Computed values

Within r²SCAN+D3(BJ), Al2Ga6Te3Se3S2 (space group Pm) (at 3 GPa) is found to have a longest Se bond length in the first coordination shell of 2.500 Å and a change in cell volume of -7.852 %.

monoclinic SnGe2Se3 (space group Cm, no. 8) ((001) plane strained biaxially by +0.8%) was studied in DFT (PBE), where its longest Se bond length in the first coordination shell equals 3.208 Å and its ε_⊥ (normal to the (001) plane) equals -0.834 %.